Calculated properties

Within PBEsol ΔSCF on r2SCAN+rVV10 geometries, a C atom (in C6H15InN; bonded to 2 H and 2 C) of reacted (3-dimethylaminopropyl)dimethylindium (split into C6H15InN (on O) and CH3 (on In)) on clean a-InGaZnO4 slab (coverage = 0.86/nm2) (remark: its lab check passed, but had no case like this; one small patch, and a learned potential made the glass; other products may be lower) is found to have an E_B(C 1s) (adsorbate-free surface E_vac = 0, calibrated to one experimental line) of 290.80 eV.
Sb on C's site in C in Fd-3m (neutral, 1 unpaired electron, 1e20 defects/cm³) was studied in HSE06 (partly with r2SCAN force constants) + T-matrix and Boltzmann transport (remark: the same calculation in r2SCAN missed its lab check; leaves out scattering by the defect's spin or reorientation; rough, as its electronic state depends on the k-points; the force constants are rough), where its average phonon-defect relaxation rate 1/τ at 4 THz, force-constant change only equals 0.75 ns⁻¹, its average phonon-defect relaxation rate 1/τ at 6 THz, force-constant change only equals 4.3 ns⁻¹, its average phonon-defect relaxation rate 1/τ at 8 THz, force-constant change only equals 18 ns⁻¹, its average phonon-defect relaxation rate 1/τ at 12 THz, force-constant change only equals 220 ns⁻¹, its average phonon-defect relaxation rate 1/τ at 16 THz, force-constant change only equals 200 ns⁻¹ and its average phonon-defect relaxation rate 1/τ at 24 THz, force-constant change only equals 130 ns⁻¹.
the isolated neutral H–Ga diatomic system (lowest electronic state found, head-on collision, vs. center-of-mass energy) was studied in scalar-relativistic r2SCAN (remark: not checked against measurements), where its distance of closest approach at 1000 eV equals 0.1628 angstrom and its distance of closest approach at 3000 eV equals 0.0828 angstrom.
Within transition-state theory on HSE06-D3(BJ)//r2SCAN+rVV10, H2 adsorbed on a full inhibitor layer of 1,2,4-triazole (bound by triazole + NH2* → C2H2N3* + NH3; 3.4 per nm²) on amorphous Si3N4 with 4.3×10¹⁴ cm⁻² NH2 and 4.3×10¹⁴ cm⁻² NH (A = 1.16 nm², P = 10 Pa) (remark: r2SCAN+rVV10 missed its lab check on layers' densities and losses; one patch of a glass that a learned potential made; the slab has a lower form) is found to have a common logarithm of the fraction of sites occupied by the intact molecule at equilibrium at 250 °C, disregarding reactions of -8.1.
Randomly distributed substitutional Pd on Si sites in orthorhombic palladium monosilicide in Pnma, orthorhombic (12% of Si sites, equivalent to 6.2 per 100 total lattice sites) was studied in DFT (PBEsol) (remark: a cell changed shape, which a film might not allow), where its density equals 8.26 g/cm3 and its volumetric strain with respect to the ideal crystal with an equal number of sites (error bar of at least 0.5 percentage points) equals -0.2 %.
A surface O atom (bonded to 2 Hf, and to C of the adsorbate; level with the adsorbate-free surface's top heavy atom) beside intact adsorbed CO2 on bare, unpassivated (-111) surface of the monoclinic polymorph of HfO2 (coverage = 0.76/nm2) was studied in PBEsol ΔSCF on r2SCAN+rVV10 geometries (remark: its lab check passed, but had no case like this), where its E_B(O 1s) (adsorbate-free surface E_vac = 0, calibrated to one experimental line) equals 537.20 eV and its O 1s chemical shift referenced to the substrate's own O 1s line equals 1.55 eV.
A carbon–gallium defect pair (C_Si–Ga_Si) in alpha-quartz silica (charge -1, C1 symmetry, local vibrational mode: the highest of 5, mainly a stretch of O-C) was studied in DFT (r2SCAN) (remark: its lab check passed, but had no case like this; may lie within the host's longitudinal optical band), where its ω_harm equals 1239 1/cm.
thorium at the coincidence interface of iridium (111) with silicon-terminated 3C-SiC(111) (A = 0.77 nm² per solute, coincidence lattice of 4:3 surface meshes, azimuthal rotation 30°, SiC strained by 1.9% and 1.9%) was studied in DFT (r2SCAN) (remark: this method missed its lab check; an idealized interface, with no sites tried inside the SiC; the conductor would break within itself first; includes a transfer of charge that parted faces wouldn't have), where its Rice-Wang change in work of separation per solute atom, solute on the SiC fracture surface (negative if embrittling) equals 0.45 eV and its change in work of separation per unit area, solute on the SiC fracture surface equals 0.09 J m-2.
the gas-phase protolysis Si(CH3)3(N(CH3)2) + HCl → SiCl(CH3)3 + HN(CH3)2 was studied in transition-state theory with Eckart tunneling on ωB97M-V//ωB97X-D3(BJ) (remark: this method missed its lab check on rates; overstated, as the saddle lies below the reactants), where its common logarithm of the high-pressure limiting rate coefficient in cm³ molecule⁻¹ s⁻¹ at 100 °C equals -16.4, its common logarithm of the high-pressure limiting rate coefficient in cm³ molecule⁻¹ s⁻¹ at 200 °C equals -15.9, its common logarithm of the high-pressure limiting rate coefficient in cm³ molecule⁻¹ s⁻¹ at 300 °C equals -15.6 and its common logarithm of the high-pressure limiting rate coefficient in cm³ molecule⁻¹ s⁻¹ at 400 °C equals -15.4.
Within r2SCAN+rVV10, AlN:Gd (33.3 cat%), layered hexagonal structure with the layers fixed flat (epitaxial constraint: wurtzite-phase (0001), biaxial strain +2%, single quasirandom configuration, Al32Gd16N48) is found to have an effective coordination number (ECN) of Al of 3.6, a mean interatomic distance from Al to its bonded neighbors of 1.890 angstrom, an effective coordination number (ECN) of Gd of 4.3, a mean interatomic distance from Gd to its bonded neighbors of 2.249 angstrom, an effective coordination number (ECN) of N of 3.0 and a mean interatomic distance from N to its bonded neighbors of 1.929 angstrom.
polar Pca2₁ ZrO2 containing Ca on 3.12% of cation sites together with compensating O-site vacancies on 1.56% of O sites ((001) film, -1% biaxial strain, Zr31CaO63 SQS cell, homogeneous polarization switching with polar and spacer layers interchanged) was studied in HSE06 on r2SCAN+rVV10 geometries (remark: not checked against measurements), where its ferroelectric switching energy barrier equals 41.6 meV per formula unit.
Within transition-state theory on r2SCAN+rVV10, the reaction SiCl4(g) + H* → SiCl3* + HCl(g) (exchange with a surface group; the two bonds swap partners) at a surface Si atom on H-covered Si(110) (periodic surface cell, 1.25 nm²) (remark: not checked against measurements; another reaction may be faster) is found to have a log10 of the rate in s⁻¹ per unoccupied site for gas-phase reactant at 1 Torr crossing the barrier at 400 °C of -16.6, a log10 of the rate in s⁻¹ per unoccupied site for gas-phase reactant at 1 Torr crossing the barrier at 600 °C of -12.1, a log10 of the rate in s⁻¹ per unoccupied site for gas-phase reactant at 1 Torr crossing the barrier at 800 °C of -9.3, a log10 of the rate in s⁻¹ per unoccupied site for gas-phase reactant at 1 Torr crossing the barrier at 1000 °C of -7.3, a lg(k/s⁻¹), adsorbed state → TS, at 400 °C of -7.6 and a lg(k/s⁻¹), adsorbed state → TS, at 600 °C of -2.9.
Within RPBE, a supported Nb_4 cluster on bare TiN(100) (unreacted with the surface) (remark: the same calculation in r2SCAN+rVV10 missed its lab check; a much lower form may have been missed) is found to have an energy of the heaped or upright form less the flat-lying form of 3.48 eV.
The reaction H(g) → H(surface) on clean RuAl(110) surface after uptake of 4.0 H atoms/nm² (1.00 nm^2 surface supercell) was studied in RPBE//r2SCAN+rVV10 (remark: r2SCAN+rVV10 missed its lab check; r2SCAN+rVV10's magnetism here may be an artefact), where its average ΔE of reaction over the coverage range from zero to the present coverage equals -2.84 eV.
Within DFT (PBEsol), the 8-formula-unit BaTiO3 perovskite supercell with 7 Ca substituted for Ba (one quasi-random cell, stress-free, space group Pm, pseudocubic axes a ≤ b ≤ c, single domain at 0 K and fixed strain) (remark: the same calculation in r2SCAN+rVV10 missed its lab check; the cell is polar, so this may be a frozen ferroelectric's response) is found to have an average static dielectric constant of 103, a total (electronic + ionic) dielectric constant along a of 194, a static κ along the b axis of 54.1 and a zero-frequency relative permittivity for E ∥ c of 62.6.
Within DFT (r2SCAN), an ordered alloy with Si on 1 of 8 Al sites in AlN in P63mc (wurtzite structure, neutral Al7SiN8 cell of symmetry P3m1, in shear on (10-10) along [-12-10], other stresses relaxed) is found to have a shear-induced dilatation at 1.4% shear strain of 0.0 %, a shear-induced dilatation at 3.5% shear strain of 0.0 %, a shear-induced dilatation at 7% shear strain of 0.0 %, a shear-induced dilatation at 10.5% shear strain of -0.1 %, a shear-induced dilatation at 14% shear strain of -0.3 % and a shear-induced dilatation at 17.5% shear strain of -0.6 %.
Within rev-vdW-DF2, the reaction SiCl2N(C(CH3)(NCH(CH3)2))(CH(CH3)2)* → iPr-amd* + SiCl2* on Co/Si-terminated CoSi(100) (iPr-amd: N,N'-diisopropylacetamidinate) (remark: this method missed its lab check) is found to have an E_TS − E_IS, with the adsorbed reactant as initial state of 0.22 eV.
Cl in place of Si at the Σ = 5 (210) symmetric tilt grain boundary (tilt axis [001]) in fluorite NiSi2 (most favorable segregation site, 1 solute per 1.30 nm²) was studied in DFT (r2SCAN), where its r_min(Cl–Si) measured from the solute equals 2.22 angstrom, its r_min(Cl–Ni) measured from the solute equals 2.22 angstrom, its Cl solute charge from Bader analysis equals -0.72 e and its atomic volume of the Cl solute (Voronoi) equals 20.3 Å^3.
Within r2SCAN+rVV10, the reaction SiH3Cl(g) → SiH3* + Cl* (dissociative adsorption) at two bonded surface atoms (bare Ge and bare Ge) on Ge(110) surface with its remaining dangling bonds terminated by H (periodic surface cell, 1.36 nm²) is found to have a transition-state interatomic distance of the Si–Ge bond made in the reaction of 2.80 angstrom, a transition-state interatomic distance of the Cl–Ge bond made in the reaction of 2.44 angstrom, a TS bond length of the Si–Cl bond that is cleaved of 2.33 angstrom and a lower limit of the transition-state imaginary frequency of 193 1/cm.
In2O3 (Ia-3) doped with niobium to 9.5×10²⁰ cm⁻³ (3.12% of the indium sites) (neutral impurity under periodic boundary conditions, site surrounded by 6 O, site-symmetry group 2, cell held at the undoped r2SCAN lattice, without spin-orbit coupling) was studied in LAK on r2SCAN geometries (remark: not checked against measurements; another form is close in energy, and other methods may prefer it; one dopant per cell can't show mixed charge states), where its number of conduction electrons per impurity atom equals 2.
The reaction PhNMe2 → C8H10N* + H* (by C-H scission; PhNMe2 = N,N-dimethylaniline) on bare W(110) (1.13 nm² cell) was studied in rev-vdW-DF2//r2SCAN+rVV10 (remark: r2SCAN+rVV10 missed its lab check on barriers), where its E_TS − E_IS, with the adsorbed state as initial state (IS) equals 0.80 eV and its ΔE‡ relative to the separated reactants equals -2.46 eV.
Within r2SCAN+rVV10, the reaction Al-O + H2 → Al-H + H-O of one molecule with one Al-O bond in non-crystalline Al2O3 (bond selected as typical, Al–O distance 1.83 Å, first shell of 5 O for the attacked Al and 3 Al for the leaving O, Al–O–Al angles involving the bond 98°, 107°) (remark: a learned potential made the glass; other bonds change too) is found to have a ZPVE contribution to the reaction energy ΔE_r (w.r.t. the gas-phase reactant and guest-free glass) of 0.30 eV.
Within DFT (r2SCAN), a phosphorus-for-sulfur substitution (P_S) in 2H-molybdenum disulphide (2H polytype, at the measured lattice, charge -1, atom: Mo with 5 S at 2.39 to 2.41 Å and 1 P at 2.44 Å, 2.4 Å from the defect) is found to have a ground-state partial charge on molybdenum from Bader analysis of 1.15 e and a Mo Bader charge variation ΔQ with respect to the perfect lattice of -0.09 e.
Within ωB97X-D3(BJ), the bimolecular gas-phase exchange WCl5 + SiH(CH3)3 → WHCl4 + SiCl(CH3)3 is found to have an interatomic distance R(W-H) of the newly created bond in the first product of 1.68 angstrom, a MBO(W–H) for the new bond in the first product of 0.93, a Hirshfeld charge q(W) in the first product of 0.49 e, an interatomic distance R(Si-Cl) of the newly created bond in the second product of 2.08 angstrom, a Mayer's bond order for the new silicon-chlorine bond in the second-listed product of 1.09 and a Hirshfeld charge of the silicon atom in the second product of 0.39 e.
One Cl2 molecule in BPSG with an atomic ratio B:P:Si = 3:2:14 (modeled as Si28B6P4O75) (most stable site in a single supercell, center 3 Å from the nearest unperturbed host atom, shortest guest–host distance d(Cl–O) = 2.94 Å) was studied in PBE0-D3(BJ) on r2SCAN+rVV10 geometries (remark: not checked against measurements; the glass is a bond-switching model), where its ΔE_sol (free gas → dissolved state, negative if exothermic) equals -0.55 eV.
Within DFT (PBEsol), S on C's site in 4H-SiC in P63mc (4H polytype, hexagonal (h) C site, neutral) (remark: from a small supercell, whose images affect the defect strongly) is found to have a S-Si bond length (3 nearest Si atoms) of 2.17 angstrom, a spring constant along the S–Si axis for each of the 3 nearest Si atoms of 8.9 eV/Å², a d(S–Si) for the 4th nearest Si atom of 2.41 angstrom and a spring constant along the line from sulfur to the 4th closest silicon atom of 1.9 eV/Å².
the isolated neutral Ag–Pb diatomic system (lowest electronic state found, head-on collision, vs. center-of-mass energy) was studied in scalar-relativistic r2SCAN (remark: not checked against measurements), where its distance of closest approach at 300 eV equals 1.020 angstrom, its distance of closest approach at 1000 eV equals 0.764 angstrom and its distance of closest approach at 3000 eV equals 0.561 angstrom.
Within scalar-relativistic LDA, the isolated neutral F–Ta diatomic system (lowest-energy state found, with respect to the isolated atoms) (remark: not checked against measurements) is found to have an interaction energy at a separation of 0.5 Å of 945.9 eV, an interaction energy at a separation of 0.6 Å of 511.2 eV and an interaction energy at a separation of 0.7 Å of 281.9 eV.
the thermal ALD recipe for Ru on Ru(0001) that doses Ru(COD)(CO)3, O3 and H2 in that order (doses: 10 Pa for 2 s then 100 Pa for 10 s then 100 Pa for 10 s, with 5 s purges, cod: 1,5-cyclooctadiene) was studied in a mean-field microkinetic model on RPBE//rev-vdW-DF2 (worse than guessing on published processes) (remark: this model missed its lab check; the model has no sink for the precursor's carbon, so any that stays limits growth; no growth of Ru, with solid C favoured; that may be false, as this functional puts deposition too far uphill), where its net growth per cycle of ruthenium at a deposition temperature of 200 °C equals 0.00 atoms/nm² and its net growth per cycle of ruthenium at a deposition temperature of 300 °C equals 0.00 atoms/nm².
AlMe2Cl adsorbed on hydroxylated anatase TiO2(001), with 4.7 terminal OH per nm² (adsorbed as the whole molecule, 0.78 per square nanometre) was studied in rev-vdW-DF2//r2SCAN+rVV10 (remark: not checked against measurements; the real surface's reconstruction is left out; counts from the monomer, though the vapour can be largely dimers; at best metastable, as a reacted form is lower in r2SCAN+rVV10), where its E_ad (negative values indicate attraction to the surface) equals -1.46 eV.
electron-impact ion-pair formation from gas-phase RhH(OAc)2 giving Rh(OAc)2⁺ and H⁻ was studied in B2GP-PLYP-D3(BJ)//ωB97X-D3(BJ) (remark: not checked against measurements; a ground state's spin is unsure), where its thermodynamic threshold (T = 0 K) equals 10.58 eV.
Within r2SCAN+rVV10 + harmonic transition-state theory on rescaled rev-vdW-DF2 geometries and vibrations, outward diffusion of S at the Ni/Si-terminated NiSi(111) surface (axes b < a < c, 1.3 S atoms/nm², from its most stable site up to 2.15 Å deep to that on the surface) (remark: not checked against measurements; a whole plane shifted sideways, so it may depend on the slab's size; metastable, as a structure with a displaced host atom lies over 1 eV lower; rough, as the saddle is mainly a motion of other atoms; the saddle leads to a state with a displaced host atom; almost no barrier, so only a formal rate) is found to have a log₁₀(k/s⁻¹) at 200 °C of 13.0, a log₁₀(k/s⁻¹) at 300 °C of 13.1 and a log₁₀(k/s⁻¹) at 400 °C of 13.1.